Calculated properties

WMoSeTe3 (Pmn21), sheet, 2 layers by LDA → conduction-band effective mass 0.49 m0
KAgLa2Cd2F12 (P-6) by HSE → conduction-band effective mass 0.56 m0